Simulation summary

Calculations on Si on Hf's site next to interstitial N in monoclinic HfO2 [P21/c] (charge +2, C1 symmetry) with DFT (r2SCAN) yield a mean distance from N to 2 O neighbours (for the defect's N) of 1.316 Å, a mean distance from Si to 2 O neighbours (for the defect's Si) of 1.659 Å and a net spin moment of 1 μB.